Computed values

Q: What does HSE06 give for a neutral Fe-site vacancy (site 1 of 3) in Fe7B3 (iron boride) (space group P63mc) (40-atom cell)?
A: The density of states within about 0.4 eV of the Fermi energy is 0.279 states/eV per atom, the spin polarization P close to the Fermi level is -32.42 %, the net μ_spin per cell is 67.99 μ_B and the highest spin moment of any atom is 2.893 μ_B.

Q: What does HSE06 give for Al replacing Cr in rock-salt CrN (1 in 16) (remark: not the ground state)?
A: The density of states within about 0.4 eV of the Fermi energy is 0.029 states/eV per atom, the spin polarization P close to the Fermi level is 83.86 %, the net μ_spin per cell is 45 μ_B and the highest spin moment of any atom is 2.683 μ_B.

Q: What does HSE06 give for Si replacing Al in MnAl2 intermetallic (space group Fddd) (25% Si) (remark: doubtful: the cells may differ in a second way, such as a distortion that only some of them made, so their differences needn't come from the stated change)?
A: The density of states within about 0.4 eV of the Fermi energy is 0.428 states/eV per atom, the spin polarization P close to the Fermi level is -28.38 %, the net μ_spin per cell is 6.981 μ_B and the highest spin moment of any atom is 3.917 μ_B.

Task: estimate the r2SCAN result for As replacing Co in L21 Co2GeMn (12.5% As).
Answer: density of states within about 0.4 eV of the Fermi energy 0.355 states/eV per atom, spin polarization P close to the Fermi level 19.72 %, net μ_spin per cell 22.78 μ_B and highest spin moment of any atom 3.521 μ_B

Q: What does BEEF-vdW give for Ca2Rh3PtSn4 (space group P-4m2)?
A: The density of states within about 0.4 eV of the Fermi energy is 0.578 states/eV per atom.

Task: estimate the SG4 result for AgNi5Se8 (silver nickel selenide) (space group I-4m2).
Answer: density of states within about 0.4 eV of the Fermi energy 0.660 states/eV per atom

Q: What does MS-PBEl give for Cl substituting for S (3-fold site) in Hf5S8 (space group R-3m) (1 in 16)?
A: The density of states within about 0.4 eV of the Fermi energy is 0.326 states/eV per atom.

Q: What does rVV10 give for In replacing Hf in HfS7Sn3Te (space group P3m1) (1 in 4)?
A: The density of states within about 0.4 eV of the Fermi energy is 0.275 states/eV per atom.

Task: estimate the HSE06 result for a neutral Cu-site vacancy in LaPdCuZn intermetallic (space group R3m) (32-atom cell).
Answer: density of states within about 0.4 eV of the Fermi energy 0.508 states/eV per atom

Task: estimate the PBEsol result for a neutral Hf-on-Pd antisite (site 2 of 4) in Hf2Pd9Bi (space group P4/mmm) (24-atom cell).
Answer: density of states within about 0.4 eV of the Fermi energy 0.615 states/eV per atom

Task: estimate the GAM result for La substituting for Pu in PuH3 (space group P63/mmc) (1 in 6).
Answer: density of states within about 0.4 eV of the Fermi energy 0.943 states/eV per atom, spin polarization P close to the Fermi level 99.79 %, net μ_spin per cell 25 μ_B and highest spin moment of any atom 5.065 μ_B

Q: What does HSE06 give for MnRh6Al5 intermetallic (space group Cmmm)?
A: The density of states within about 0.4 eV of the Fermi energy is 0.125 states/eV per atom, the spin polarization P close to the Fermi level is 9.81 % and the highest spin moment of any atom is 4.267 μ_B.

Task: estimate the PBEsol result for Co replacing Rh (site 4 of 5) in As4GeRh10 (space group C2/m) (1 in 30).
Answer: density of states within about 0.4 eV of the Fermi energy 0.490 states/eV per atom

Q: What does r²SCAN+D3(BJ)+SOC give for Cu replacing Ag in La5Ag2Sb (lanthanum silver antimonide) (space group I4/mcm) (1 in 8)?
A: The density of states within about 0.4 eV of the Fermi energy is 1.133 states/eV per atom.

Q: What does LDA give for Si replacing P in BaNbO8P2 (space group P-3m1) (16.7% Si)?
A: The density of states within about 0.4 eV of the Fermi energy is 0.333 states/eV per atom.

Task: estimate the vdW-DF-C09 result for Mg replacing In in Sc3Zn2In intermetallic (space group P4/mmm) (11.1% Mg).
Answer: density of states within about 0.4 eV of the Fermi energy 0.756 states/eV per atom